DFT results

gahnite (ZnAl2O4), ε_biax = +3% in the (001) plane, all other strains zero
functional: PBE
remark: doubtful
direction-averaged hole mass mh (harmonic mean): 0.858 m_0

ordered W0.5Mo0.5O3 (Amm2), +2% biaxial strain parallel to (001)
functional: PBEsol
volume: 14.3 Å^3/atom